Q: What does LAK give for AlB2N3 in C2/m (remark: doubtful: it includes the strain energy of another functional's geometry)?
A: The formation enthalpy is -1.05 eV atom⁻¹.

Q: What does DFT (PBE) give for rock-salt hafnium nitride in Fm-3m (remark: doubtful: it includes the strain energy of another functional's geometry)?
A: The formation enthalpy is -1.69 eV atom⁻¹.
Experiment gives it a formation enthalpy of -371 kJ/mol.

Task: estimate the r²SCAN+rVV10 result for FeNiO2 in P4/mmm (remark: doubtful: it includes the strain energy of another functional's geometry).
Answer: formation enthalpy -1.20 eV atom⁻¹

Task: estimate the r²SCAN+rVV10 result for high quartz (silica) (remark: doubtful: it includes the strain energy of another functional's geometry).
Answer: formation enthalpy -3.07 eV atom⁻¹
As measured, SiO2 (cristobalite) has a formation enthalpy of -909.5 kJ/mol (298 K).